Computed values

Au2InGa2 (P21/m) was studied in r2SCAN, where its density of states at the Fermi level equals 0.28 per eV per atom.